Simulation summary

At the r2SCAN meta-GGA level, HfZrGe2 (Pmc21) shows a shear modulus of 73.9 GPa, a Young's modulus of 188 GPa, a Poisson ratio of 0.27, a density of 9.33 g/cm³, a hydrostatic bulk modulus of 135 GPa and a universal anisotropy index of 0.78.

At the r2SCAN+U level, CaLa2FeO6 (P-1) shows a shear modulus of 50.6 GPa, a Young's modulus of 135 GPa, a Poisson ratio of 0.34, a density of 6.05 g/cm³, a hydrostatic bulk modulus of 140 GPa and a universal anisotropy index of 1.4.

At the r2SCAN meta-GGA level, Sc4Rh5Cu (P4/mmm) shows a shear modulus of 66.7 GPa, a Young's modulus of 175 GPa, a Poisson ratio of 0.31, a density of 8.01 g/cm³, a hydrostatic bulk modulus of 157 GPa and a universal anisotropy index of 0.04.

According to r2SCAN meta-GGA, La3Mg2Zn9 (Immm) has a shear modulus of 31.4 GPa, a Young's modulus of 80.8 GPa, a Poisson ratio of 0.29, a density of 6.16 g/cm³, a hydrostatic bulk modulus of 62.9 GPa and a universal anisotropy index of 0.48.

At the r2SCAN meta-GGA level, AgScSnS3 (Cmcm) shows a shear modulus of 23.5 GPa, a Young's modulus of 60.2 GPa, a Poisson ratio of 0.28, a density of 4.52 g/cm³, a hydrostatic bulk modulus of 38.0 GPa and a universal anisotropy index of 1.7.

According to r2SCAN meta-GGA, Ba2Pd6GeB (R-3m) has a shear modulus of 22.8 GPa, a Young's modulus of 63.4 GPa, a Poisson ratio of 0.39, a density of 8.51 g/cm³, a hydrostatic bulk modulus of 97.5 GPa and a universal anisotropy index of 0.48.

Experiment gives Ca(N3)2 (Fddd) a density of 2.2 g/cm³ and a bulk modulus of 31 GPa. At the r2SCAN meta-GGA level, Ca(N3)2 (Fddd) shows a shear modulus of 26.0 GPa, a Young's modulus of 66.8 GPa, a Poisson ratio of 0.28, a density of 2.24 g/cm³, a hydrostatic bulk modulus of 48.5 GPa and a universal anisotropy index of 0.88.

At the r2SCAN meta-GGA level, Y2MgCu2 (Cmmm) shows a shear modulus of 19.5 GPa, a Young's modulus of 52.7 GPa, a Poisson ratio of 0.35, a density of 4.99 g/cm³, a hydrostatic bulk modulus of 57.9 GPa and a universal anisotropy index of 3.2.

At the r2SCAN+rVV10 level, CuIn5Se8 (C2) shows a shear modulus of 17.9 GPa, a Young's modulus of 46.1 GPa, a Poisson ratio of 0.29, a density of 5.49 g/cm³, a hydrostatic bulk modulus of 35.9 GPa and a universal anisotropy index of 1.2.

In the lab, HfF4 (C2/c) shows a density of 7.13 g/cm³ (monoclinic). At the r2SCAN meta-GGA level, HfF4 (C2/c) shows a shear modulus of 87.0 GPa, a Young's modulus of 218 GPa, a Poisson ratio of 0.26, a density of 7.02 g/cm³, a hydrostatic bulk modulus of 145 GPa and a universal anisotropy index of 0.32.

According to r2SCAN meta-GGA, SrZr3O4F6 (Fm-3m) has a shear modulus of 68.8 GPa, a Young's modulus of 182 GPa, a Poisson ratio of 0.32, a density of 5.49 g/cm³, a hydrostatic bulk modulus of 170 GPa and a universal anisotropy index of 0.04.

In the lab, SrMg2Ga2N4 (tetragonal, I4/m) shows a density of 4.77 g/cm³ (173 K, calculated from X-ray cell). According to r2SCAN meta-GGA, SrMg2Ga2N4 (Cm) has a shear modulus of 74.5 GPa, a Young's modulus of 187 GPa, a Poisson ratio of 0.26, a density of 4.77 g/cm³, a hydrostatic bulk modulus of 129 GPa and a universal anisotropy index of 0.26.